DFT results

## Ca₂Pt₃Ag [R3̄m], lattice fixed to that of Ca₂Pt₃Cu
PBEsol results
D(E) averaged from about 0.2 eV below to about 0.2 eV above E_F: 0.590 states/eV per atom
direction-averaged Drude plasma frequency: 4.439 eV
Drude ħω_p (ab-plane component): 4.615 eV
ω_p ∥ c: 4.063 eV
(ρλ)_avg over directions: 13.20 10⁻¹⁶ Ω m²
basal-plane ρλ: 12.39 10⁻¹⁶ Ω m²

## Cd₃ZnS₃Te [Pm]
HISS results
theoretical E_g (direct): 2.119 eV

## Ca₂Rh₃As [R3̄m]
PET-OMAD-S (machine-learned potential) results
lowest optical phonon frequency at Γ (imaginary shown as negative): 97.94 cm-1

## CdSiBi₂ [I4̄2d], uniaxial strain ε = -2% along [100]
PET-OMat-S (machine-learned potential) results
energy relative to the unstrained structure: 0.954 meV per atom
uniaxial stress σ (positive in tension): -0.452 GPa

## ScRhZn₄ [F4̄3m], uniaxial strain ε = -1.2% along [001]
PBEsol results
remark: doubtful
static ε_r: 56.1

## CaZnOTe [P6₃mc], lattice fixed to that of SrZnOTe
DD-RSH-CAM results
theoretical VBM–CBM gap: 2.77 eV

## boron monoselenide [P3̄m1]
CAM-B3LYP results
theoretical E_g (direct): 7.049 eV

## V4RhAu3 [I4/mmm]
r²SCAN results
polycrystalline shear modulus in the Voigt-Reuss-Hill approximation: 101.2 GPa
aggregate Young's modulus Y (VRH): 262.2 GPa
elastic modulus C11: 404.5 GPa
elastic modulus C12: 85.33 GPa
elastic modulus C13: 154.7 GPa
elastic modulus C33: 323.8 GPa

## AuTlBr₄ [C2/m], -0.75% (010) biaxial strain
r2SCAN+rVV10 results
lowest optical phonon frequency at Γ (imaginary shown as negative): 38.97 cm-1

## MgCu2SnS4 [P-42m]
HSE06 results
theoretical E_g (direct): 1.270 eV
lab value: MgCu2SnS4 (I-42m): band gap 1.6 eV

## ZnTl₂Se₄ [I4̄]
TASK results
CBM effective mass: 0.15 mₑ

## B₅PAs₃Sb [R3m]
HSE06 results
theoretical E_g (direct): 2.346 eV